DFT results

[r2SCAN meta-GGA] ordered In0.5Ga0.5Sb in Pmn21: cell volume per atom = 31.9 Å^3/atom
[DFT (PBEsol)] HfRuIrAl in F-43m, in the unit cell of TiRuIrAl: calculated direct gap Eg,dir = 0.241 eV
[DFT (PBEsol)] BaFe2C2 in I4/mmm: formation enthalpy = -0.14 eV/atom
[PET-OMAD-S (machine-learned potential)] ordered Zn0.2Cd0.8S0.4Se0.6 in R3m, (0001) biaxial strain, ε = +1% (remark: without LO-TO splitting): top zone-centre optical mode = 288 1/cm
[MACE-MPA-0 (machine-learned potential)] TaRuRh2 in P4/mmm: formation enthalpy = -0.47 eV/atom
[r2SCAN meta-GGA] In2AlBP4 in Amm2: formation enthalpy = -0.24 eV/atom
[r2SCAN meta-GGA] AlBN2 in R3m, at 4.5 GPa (remark: doubtful): κL,c(300 K) = 43.68 W/m·K
[r2SCAN meta-GGA] FeSbAs in Pmn21: density ρ = 8.036 g/cc, mean NN distance = 2.429 angstrom, unit-cell parameter a = 3.031 angstrom, unit-cell edge length b = 5.511 angstrom, c-axis length = 6.246 angstrom, mean distance d_avg of the 6 nearest atoms from the Fe site = 2.469 angstrom
[DFT (PBEsol)] Ba3La3AlGa2Si3 in C2, in the unit cell of Ca3La3AlGa2Si3: average DOS within approximately ±0.4 eV of the Fermi level = 0.678 states/eV per atom
[DFT (PBEsol)] CsZnAs in C2/m, at 2 GPa: calculated Eg = 1.04 eV
[HSE06 hybrid DFT] wolframite-type NiMoO4 in P2/c, -2% biaxial strain in the (010) plane (remark: not the ground state): lowest zone-centre optic mode frequency (negative when imaginary) = 107.9 1/cm
[DD-r²SCANH] LuSc3O6 in R3, on the lattice of LaSc3O6: calculated Eg = 6.85 eV
[r²SCAN+rVV10] SnGe2SeTe2 in P3m1: directional harmonic mean hole mass ⟨1/mh*⟩⁻¹ = 0.170 m0
[DFT-LDA] WMoPt4 in P4/mmm, +0.8% uniaxial strain along [001]: cell volume per atom = 14.8 Å^3/atom
[r²SCAN+rVV10] ZnC2N2S2 in C2/m: density ρ = 2.565 g/cc, mean NN distance = 1.412 angstrom, unit-cell parameter a = 10.44 angstrom, unit-cell edge length b = 3.808 angstrom, c-axis length = 6.055 angstrom, conventional-cell β = 102.6 deg
[HSE06 hybrid DFT] ordered Cs1.5Rb0.5Te in P-4m2, (001) biaxial strain, ε = -1.5%: calculated direct gap Eg,dir = 2.591 eV, ΔE vs. the undeformed cell = 1.607 meV atom⁻¹, half-trace of the in-plane stress tensor (compression negative) = -0.298 GPa